First-principles data

tetragonal NbVW4 intermetallic (space group P4/mmm)
functional: DFT-r2SCAN
resistivity times mean free path along worst axis: 12.6 ×10⁻¹⁶ Ω m²

YPdCuSn2 (space group I-4m2)
functional: DFT-r2SCAN
resistivity times mean free path along worst axis: 18.5 ×10⁻¹⁶ Ω m²